Calculated properties

transition-state theory on rev-vdW-DF2//r2SCAN+rVV10 run on β-phase Si3N4(0001) covered by 6.0 OH and 6.0 NH per nm², dicarbonyl(methylcyclopentadienyl)(nitrosyl)molybdenum adsorbed, 10 Pa gas pressure, 1.50 nm² cell (remark: not checked against measurements; the slab has a lower form) finished: log10 of the equilibrium fractional coverage by the intact molecule, ignoring reactions (250 °C) = -8.5
r2SCAN+rVV10 run on antiparallel bilayer SnS2 sliding from AbC AcB to AbC BaC stacking, P⊥ = 8 GPa, sites bottom → top, anions uppercase (remark: not checked against measurements) finished: 2D elastic constant C11 of one layer = 81.4 N/m, 2D elastic constant C12 of one layer = 19.9 N/m
RPBE//rev-vdW-DF2 run on SiOC(CF3)(CHC(CF3)(O))* on Ru(0001) (remark: the same calculation in rev-vdW-DF2 missed its lab check) finished: formation energy (against H2O(g), CH4(g), SiH4(g), HF(g) and H2(g)) = 10.46 eV
r2SCAN+rVV10 on rev-vdW-DF2 geometries run on adsorbate-free Ta(110) surface, ordered monolayer of the thiol C12H26S (R-SH → RS* + ½ H2, R = dodecyl), grafting density 4.35 molecules/nm², 1 per simulation cell (remark: this kind of calculation missed its lab check; such changes were mostly too negative) finished: change in work function on coating = -2.59 eV
LAK on r2SCAN geometries run on InGaZnO4 in a low-density amorphous state at 5.24 g/cm³, O atom (bonded to 1 Ga and 2 Zn; 3.83 Å from the defect) at an O vacancy holding one H (charge +1; as H on metal; the missing O was bonded to 2 In, 1 Ga and 1 Zn; nearest metals Ga at 1.8 Å, Zn at 2.0 Å, In at 2.5 Å, In at 3.1 Å and In at 3.7 Å) (remark: such values missed their lab check; a learned potential made the glass) finished: quadrupole coupling C_Q of ¹⁷O = 4.44 MHz
r2SCAN on r2SCAN+rVV10 geometries run on clean (-111)-oriented monoclinic ZrO2 surface, Si atom (bonded to 3 C and Cl) of intact adsorbed SiMe3Cl, surface coverage 0.75 nm⁻² (remark: at best metastable, as a reacted form is lower) finished: Bader charge of Si (ground state) = 2.79 e, Bader charge of Si (with the core hole, counting its charge) = 1.85 e, adsorbate's gain of Bader electrons with the core hole (which overstates the charge transfer) = 0.12
HSE06 on r2SCAN+rVV10 geometries run on tetragonal P42/nmc phase of ZrO2 with La (3.12% of cation sites) and Al (3.12% of cation sites), charge-balanced by vacancies on 1.56% of the O sublattice, stress-free, Zr30LaAlO63 SQS supercell, one configuration (remark: not checked against measurements) finished: highest filled level relative to the polar Pca21 phase's (aligned at the anions) = -0.09 eV, lowest empty level relative to the polar Pca21 phase's (aligned at the anions) = 0.51 eV
scalar-relativistic LDA run on Te–Os pair (neutral atoms, isolated), lowest-energy electronic solution found, classical scattering integral over the repulsive part of the pair potential, energy as ECM (remark: not checked against measurements) finished: momentum-transfer cross section (at 100 eV) = 5.60 Å², momentum-transfer cross section (at 300 eV) = 3.72 Å², momentum-transfer cross section (at 1000 eV) = 2.15 Å², momentum-transfer cross section (at 3000 eV) = 1.21 Å²
ωB97X-D3(BJ) run on gaseous W(NH2)(OH)F4 finished: dipole moment = 3.41 D
LC-ωPBE-D3(BJ)/SMD//B3LYP-D4 run on Si–Si bond cleavage in the silicon cluster model Si(SiH3)2(OH)-SiH3 by HF2⁻ in the presence of NH4⁺ in aqueous solution, 3 more waters included explicitly, 1 mol dm⁻³ etchant with its components already associated, proceeds associatively (remark: this method missed its lab check) finished: Gibbs energy of the reactant complex relative to the separated reactants (25 °C) = 24.2 kJ/mol, Gibbs energy of the first transition state relative to the separated reactants (Si-F forms, 25 °C) = 67.5 kJ/mol, Gibbs energy of the intermediate relative to the separated reactants (adduct, 25 °C) = 35.0 kJ/mol, Gibbs energy of the second transition state relative to the separated reactants (Si-Si breaks and H transfer, 25 °C) = 105.4 kJ/mol, Gibbs energy of the product complex relative to the separated reactants (25 °C) = -62.0 kJ/mol
a collision-limit estimate on PBE0-D3(BJ) run on the gas-phase reaction FeF3 → FeF2 + F (remark: not checked against measurements) finished: log10 of an upper bound on the high-pressure rate constant in s⁻¹ (200 °C) = -20.7, log10 of an upper bound on the high-pressure rate constant in s⁻¹ (300 °C) = -14.3, log10 of an upper bound on the high-pressure rate constant in s⁻¹ (400 °C) = -9.8
rev-vdW-DF2//r2SCAN+rVV10 run on a-SiO2 with an OH site density of 4.1 sites/nm², reaction O-[C3H9Si]* + SiH2(NEt2)2 → O-SiH2(NEt2)* + [C3H9Si]NEt2 (SiH2(NEt2)2 = bis(diethylamino)silane) at a full inhibitor layer of (dimethylamino)trimethylsilane (bound by SiMe3(NMe2) + H* → SiC3H9* + C2H7N; 2.8 per nm²), less one molecule per cell,, lateral cell area: 1.45 nm² (remark: not checked against measurements; one patch of a glass that a learned potential made; the slab has a lower form) finished: reaction energy (from the separated reactants to the adsorbed products) = 0.37 eV, reaction energy (from the separated reactants to the separated products) = 0.10 eV